## Ta$_3$MoW$_4$ in No. 65
PET-MAD-S 1.6 (machine-learned potential) results
mean atomic volume: 16.6 A^3/atom

## Sr$_6$SnO$_8$ in No. 225
rigid-ion Morse (force field) results
mean atomic volume: 17.6 A^3/atom